First-principles data

Crystal & Space group & Theory & Remark & Result \\
\hline
Zn (0001)/LiCl (110) & - & r2SCAN+rVV10 with HSE06 band edges & - & electron injection barrier 3.83 eV \\
Pm-3m LaZn (110) on a P4mm PbTiO3 (100) substrate & - & r2SCAN+rVV10 & this method failed a lab check: work of separation & work of interfacial separation 2.38 J m-2 \\
P-4m2 Ga2AsP (100) [zincblende (110)] with a Fm-3m NbN (100) overlayer & - & r2SCAN+rVV10 with HSE06 band edges & this method failed a lab check: a barrier's change between two metals on one substrate & electron injection barrier 1.33 eV; hole injection barrier 0.433 eV \\
P-4m2 InGaP2 (100) [zincblende (110)] on a P-3m1 HfS2 (0001) substrate & - & r2SCAN+rVV10 & - & work of interfacial separation 0.245 J m-2; closest atomic contact across the interface 3.16 Å; interface dipole -0.249 eV \\
I41/amd MoB (001) on a Pnna GeAsSe (001) substrate & - & r2SCAN+rVV10 & - & closest atomic contact across the interface 2.13 Å; interface dipole -0.0894 eV \\
Cm AlGa3N4(010) [wurtzite (11-20)] on I-42d CuAlSe2(103) & - & r2SCAN+rVV10 & - & work of interfacial separation 1.10 J m-2; closest atomic contact across the interface 1.86 Å; interface dipole -1.32 eV \\
Pm-3m MgAg (100) on an I4/mmm MoSi2 (001) substrate & - & r2SCAN+rVV10 & - & work of interfacial separation 2.77 J m-2; closest atomic contact across the interface 2.84 Å; Φ(MgAg) − Φ(MoSi2) -1.06 eV \\
2D heterostructure CF/In2Se3-oct & - & r2SCAN+rVV10 & - & interlayer adhesion energy 11.4 meV Å⁻²; vertical distance between the layers 2.93 Å \\
amorphous Sc0.7Nb0.3O1.8 on GaN & - & r2SCAN with hybrid band edges & a learned potential made the glass & VBO (GaN relative to Sc0.7Nb0.3O1.8) 1.08 eV \\
Ba2Cu2O3 & C2/m & r²SCAN & - & r2SCAN work of adhesion to Pd(001) 1.00 J m-2; r²SCAN-calculated excess energy per unit area of the interface with Pd(001) 1.13 J m-2; r2SCAN wetting ratio with Pd(001) 0.29 \\
Im-3m Mo(100) on Cmcm BaZnOS(010) & - & r2SCAN+rVV10 & - & closest atomic contact across the interface 2.54 Å; interface dipole 0.663 eV \\
Pnnm CuSe2(010) on Pnma Rb2ZnCl4(010) & - & r2SCAN+rVV10 with HSE06 band edges & this method failed a lab check: a barrier's change between two metals on one substrate & electron injection barrier 3.07 eV; hole injection barrier 2.89 eV \\
P-4m2 AlInP2 (100) [zincblende (110)] on a F-43m GaP (110) substrate & - & r2SCAN+rVV10 & - & work of interfacial separation 2.18 J m-2; closest atomic contact across the interface 2.34 Å; interface dipole -0.00941 eV \\
P3121 BiPO4 (0001) with a P6/mmm YSi2 (11-20) overlayer & - & r2SCAN+rVV10 with HSE06 band edges & this method failed a lab check: a barrier's change between two metals on one substrate & electron injection barrier 1.56 eV; hole injection barrier 3.53 eV \\
I4/mcm Cr5B3 (101) on a P6422 TaSi2 (0001) substrate & - & r2SCAN+rVV10 & - & work of interfacial separation 4.91 J m-2; closest atomic contact across the interface 2.08 Å; Φ(Cr5B3) − Φ(TaSi2) 0.266 eV \\
Im-3m Li (110) on a Pm-3m ErMg (110) substrate, coincidence cell 2 & - & r2SCAN+rVV10 & - & work of interfacial separation 1.40 J m-2; closest atomic contact across the interface 2.92 Å; Φ(Li) − Φ(ErMg) -0.563 eV \\
Hg0.25Mg0.75S0.875Te0.125–GaAs0.25P0.375Sb0.375 heterointerface (substrate: InP(110)) & - & HSE06 + spin-orbit coupling & this method failed a lab check: barrier for electrons & CBO (GaAs0.25P0.375Sb0.375 relative to Hg0.25Mg0.75S0.875Te0.125) -0.0332 eV \\
InAs–In0.625Ga0.375As0.5Sb0.5 heterointerface (substrate: InAs(110)) & - & HSE06 + spin-orbit coupling & - & CBO (In0.625Ga0.375As0.5Sb0.5 relative to InAs) 0.387 eV; VBO (InAs relative to In0.625Ga0.375As0.5Sb0.5) -0.411 eV; computed energy gap of InAs 0.300 eV; computed energy gap of In0.625Ga0.375As0.5Sb0.5 0.276 eV \\
I4/mcm Nb5Si3 (110) on a Pnma Co2Si (001) substrate & - & r2SCAN+rVV10 & - & work of interfacial separation 4.61 J m-2; closest atomic contact across the interface 2.22 Å; Φ(Nb5Si3) − Φ(Co2Si) -0.681 eV \\
P-3m1 SiTe2 (0001) on a P63/mmc AgAlO2 (11-20) substrate & - & r2SCAN+rVV10 & this method failed a lab check: work of separation & work of interfacial separation 0.457 J m-2 \\
R-3c Zr3O (11-23) on a F-43m InP (110) substrate & - & r2SCAN+rVV10 & - & closest atomic contact across the interface 2.47 Å; interface dipole -1.06 eV \\
Fm-3m Pt (100) on a Pmn21 AgCd2GaS4 (010) substrate, coincidence cell 3 & - & r2SCAN+rVV10 & this method failed a lab check: work of separation & work of interfacial separation 1.86 J m-2 \\
Pm-3m Ni3Ge (100) on a P4/ncc Sr3SiO5 (100) substrate & - & r2SCAN+rVV10 & this method failed a lab check: work of separation & work of interfacial separation 1.17 J m-2 \\
P63/mmc V2AlC (0001) on a P63/mmc MoSe2 (0001) substrate & - & r2SCAN+rVV10 & - & closest atomic contact across the interface 2.41 Å; interface dipole 0.370 eV \\